DFT results

crystal & space group & system & functional & result \\
\hline
Ba2Cu2BiS5 & C2/m & - & r2SCAN+D3(BJ)-ATM & cell volume per atom 23.3 Å³ per atom \\
tetragonal ZrTiAg (110) & I4mm & t_film = 8.7 Å & DFT-PBEsol & average DOS within approximately ±0.2 eV of the Fermi level 1.364 states/eV per atom \\